SbAsTeSe2 [Cm, #8] was studied in r2SCAN+rVV10 (remark: doubtful: it includes the strain energy of another functional's geometry), where its energy of mixing from SbAsTe3 and SbAsSe3 in the C2/m structure equals -5.049 meV/atom.